Calculated properties

According to PET-OMat-S (machine-learned potential), Sn$_{4}$PbGeS$_{2}$Te$_{4}$ (#8) (remark: doubtful: this method may have relaxed the cell to another structure than the given one) has a mixing enthalpy with respect to P3m1 Sn$_{2}$GeSTe$_{2}$ and P3m1 Sn$_{2}$PbSTe$_{2}$ of -0.962 meV per atom.